DFT results

Compound & Case & Functional & Remark & Result \\
\hline
cubic SrTiO$_{3}$ (Pm-3m) doped with Y on 3.7% of the Sr sites (6.2×10²⁰ cm⁻³) & periodic dopants in charge state q = 0, undoped lattice parameters from r2SCAN, w/o SOC & r2SCAN & not checked against measurements; forms that distort the whole host were lower & band velocity at E$_{F}$ normalised to the undoped value after correction for band folding by the dopant array 0.98; spectral weight of the unfolded band at the Fermi surface 100 %; yttrium admixture in the band at the Fermi energy 0.2 %; pre-doping band weight on the replaced atom at E$_{F}$ 0.1 % \\
InGaZnO$_{4}$:Y (R3m, 11.1% substitution on the Zn site, [Y] = 1.4×10²¹ cm⁻³) & ordered uncharged dopants in a crystal with separate gallium and zinc layers, r2SCAN-optimized lattice of the undoped material, spin-orbit effects ignored & r2SCAN & not checked against measurements & band velocity at E$_{F}$ normalised to the undoped value after correction for band folding by the dopant array 1; spectral weight of the unfolded band at the Fermi surface 97 %; yttrium admixture in the band at the Fermi energy 1.0 %; pre-doping band weight on the replaced atom at E$_{F}$ 0.8 % \\
Re-doped β-Ga$_{2}$O$_{3}$ (C2/m, 4.17% of Ga sites substituted, 1.6×10²¹ cm⁻³) & ordered array of neutral impurities, 6 nearest-neighbor O, pure host's r2SCAN lattice, local symmetry C$_{s}$, spin-orbit coupling neglected & r2SCAN & not checked against measurements; dopant states pin the Fermi level, so the carrier count is an estimate & band velocity relative to the undoped band's (corrected for the array's band folding, conduction band, at the level that 0.5 electrons per dopant would reach) 0.96; spectral weight kept by the unfolded band (conduction band, at the level that 0.5 electrons per dopant would reach) 94 %; share of the band on Re (conduction band, at the level that 0.5 electrons per dopant would reach) 3.5 %; share of the band on the replaced atom before doping (conduction band, at the level that 0.5 electrons per dopant would reach) 2.2 % \\
GaAs (space group F-43m) doped with Sn to 1.4×10²¹ cm⁻³ (6.25% substitution of As) & periodic dopants in charge state q = 0, undoped lattice parameters from r2SCAN, w/o SOC & LAK on r²SCAN geometries & not checked against measurements; the mass is rough, as the band is strongly mixed & band velocity at E$_{F}$ normalised to the undoped value after correction for band folding by the dopant array 1.02 \\
InP (F-43m) with As replacing 3.12% of the P atoms (6.1×10²⁰ cm⁻³) & neutral dopants in a periodic supercell, lattice constants fixed at the undoped r2SCAN+rVV10 values, without SOC & LAK on r²SCAN geometries & not checked against measurements & v$_{doped}$/v$_{undoped}$ (conduction band velocity, supercell folding corrected, at the filling level for one electron per dopant) 1; spectral weight of the unfolded conduction band at the level corresponding to one electron per dopant 100 %; As-derived fraction of the conduction band (CB) at the nominal Fermi level for one electron per impurity 1.2 %; conduction-band character from the original atom on the dopant site before substitution, at the one-electron-per-dopant Fermi level 1.3 % \\
BAs (F-43m) with C on 3.12% of the As sites (1.1×10²¹ cm⁻³) & periodic array of neutral dopants, at the undoped r2SCAN lattice, no spin-orbit coupling & TASK on r²SCAN geometries & not checked against measurements & band velocity at E$_{F}$ normalised to the undoped value after correction for band folding by the dopant array 0.99; spectral weight of the unfolded band at the Fermi surface 97 %; carbon admixture in the band at the Fermi energy 1.7 %; pre-doping band weight on the replaced atom at E$_{F}$ 1.8 % \\
AlSb (F-43m) with Ge replacing 1.56% of the Sb atoms (2.7×10²⁰ cm⁻³) & neutral dopants in a periodic supercell, lattice constants fixed at the undoped r2SCAN+rVV10 values, without SOC & LAK on r²SCAN geometries & not checked against measurements & band velocity at E$_{F}$ normalised to the undoped value after correction for band folding by the dopant array 0.98; spectral weight of the unfolded band at the Fermi surface 97 %; germanium admixture in the band at the Fermi energy 2.5 %; pre-doping band weight on the replaced atom at E$_{F}$ 1.3 % \\
2H-MoS$_{2}$:W (P63/mmc, [W] = 7.7×10²⁰ cm⁻³, 4.17% of Mo sites) & bulk layered structure, periodically repeated neutral impurities, r2SCAN+rVV10 lattice of the pure host, spin-orbit coupling not included & HSE06 on r²SCAN+rVV10 geometries & not checked against measurements & v$_{doped}$/v$_{undoped}$ (conduction band velocity, supercell folding corrected, at the filling level for one electron per dopant) 1.01; spectral weight of the unfolded conduction band at the level corresponding to one electron per dopant 98 %; W-derived fraction of the conduction band (CB) at the nominal Fermi level for one electron per impurity 3.0 %; conduction-band character from the original atom on the dopant site before substitution, at the one-electron-per-dopant Fermi level 2.9 % \\
GaAlAs2 (P-4m2) with Se on 6.25% of the As sites (1.4×10²¹ cm⁻³) & ordered alloy, periodic array of neutral dopants, at the undoped r2SCAN lattice, no spin-orbit coupling & r2SCAN & not checked against measurements & band velocity at E$_{F}$ normalised to the undoped value after correction for band folding by the dopant array 0.97; spectral weight of the unfolded band at the Fermi surface 95 %; selenium admixture in the band at the Fermi energy 4.3 %; pre-doping band weight on the replaced atom at E$_{F}$ 2.5 % \\
heavily Mn-doped In$_{2}$O$_{3}$ (Ia-3) with 3.12% substitution on the In sublattice (9.5×10²⁰ cm⁻³) & periodically repeated neutral dopants, site with 6 O neighbors and point symmetry 2, r2SCAN lattice constants of the pristine host, no SOC & r2SCAN & not checked against measurements; another form is close in energy, and other methods may prefer it & v$_{doped}$/v$_{undoped}$ (conduction band velocity, supercell folding corrected, at the filling level for one electron per dopant) 0.96; spectral weight of the unfolded conduction band at the level corresponding to one electron per dopant 93 %; Mn-derived fraction of the conduction band (CB) at the nominal Fermi level for one electron per impurity 3.3 %; conduction-band character from the original atom on the dopant site before substitution, at the one-electron-per-dopant Fermi level 1.7 % \\
2H-WS$_{2}$:N (P63/mmc, [N] = 3.7×10²⁰ cm⁻³, 1% of S sites) & bulk layered structure, periodically repeated neutral impurities, r2SCAN+rVV10 lattice of the pure host, spin-orbit coupling not included & TASK on r²SCAN+rVV10 geometries & not checked against measurements; the mass is rough, as the band is strongly mixed & band velocity at E$_{F}$ normalised to the undoped value after correction for band folding by the dopant array 0.84 \\
cubic SrTiO$_{3}$ (Pm-3m) doped with Zr on 3.7% of the Ti sites (6.2×10²⁰ cm⁻³) & periodic dopants in charge state q = 0, undoped lattice parameters from r2SCAN, w/o SOC & LAK on r²SCAN geometries & not checked against measurements; forms that distort the whole host were lower & v$_{doped}$/v$_{undoped}$ (conduction band velocity, supercell folding corrected, at the filling level for one electron per dopant) 1.01; spectral weight of the unfolded conduction band at the level corresponding to one electron per dopant 83 %; Zr-derived fraction of the conduction band (CB) at the nominal Fermi level for one electron per impurity 0.2 %; conduction-band character from the original atom on the dopant site before substitution, at the one-electron-per-dopant Fermi level 3.6 % \\